DFT results

amorphous Ga-Zn oxide (Ga:Zn = 2:1), Ga atom (neighbours O at 1.88, 1.90, 1.98 and 2.01 Å; H at 1.65 Å; nearest metal Ga at 2.95 Å; 1.65 Å from the defect) at an O vacancy holding two H (charge +2; as one H on metal and a hydroxyl; the missing O was bonded to 2 Ga and 1 Zn; nearest metals Zn at 1.7 Å, Ga at 1.8 Å, Ga at 3.1 Å, Ga at 3.3 Å and Ga at 3.3 Å) / r2SCAN meta-GGA (remark: not checked against measurements; a learned potential made the glass; includes a lasting rearrangement of the glass; without the cell's charged background, about 0.2 eV higher per unit of positive charge; with the core hole its sign may differ) / Ga 1s binding energy shift without final-state effects, relative to the Ga average in the defect-free film 0.16 eV / Ga 1s binding energy shift in the initial-state approximation, relative to the same atom without the defect 0.32 eV